Computed values

CaPb2Bi2Sb2 (space group R-3m) / r2SCAN / energy of formation: -0.37 eV/atom
strontium nickel antimonide SrNi2Sb2 (space group I4/mmm) / r2SCAN+rVV10 / energy of formation: -0.57 eV/atom
T′-phase Eu2CuO4 / r2SCAN / energy of formation: -2.48 eV/atom
ZrOF2·2H2O (space group Pnnm) / r2SCAN+rVV10 / energy of formation: -2.17 eV/atom
zirconium titanium nitride Zr2TiN3 (space group P-3m1) / r2SCAN / energy of formation: -1.90 eV/atom
strontium monofluoride (space group P4/nmm) / vdW-DF3-opt2 / energy of formation: -3.03 eV/atom
K2Sr2ThO5 (space group C2/m) / r2SCAN / energy of formation: -2.85 eV/atom
YPd2Ga3 intermetallic (space group P6/mmm) / LDA / energy of formation: -0.80 eV/atom
K3Si3B2O10Cl (space group C2) / r2SCAN / energy of formation: -2.71 eV/atom
La3Th (space group Pmmm) / r2SCAN / energy of formation: 0.01 eV/atom
Th4AlSn intermetallic (space group I422) / r2SCAN / energy of formation: -0.37 eV/atom
YNi2GeP (space group I4mm) / r2SCAN / energy of formation: -0.92 eV/atom
AlB2-type ytterbium diboride / r2SCAN / energy of formation: -0.49 eV/atom
SnNbS2 (space group P63/mmc) / r2SCAN / energy of formation: -0.99 eV/atom
Ru2Al3 intermetallic (space group I4/mmm) / r2SCAN / energy of formation: -0.77 eV/atom
AcCoPb2 intermetallic (space group Cmcm) / PBEsol / energy of formation: -0.20 eV/atom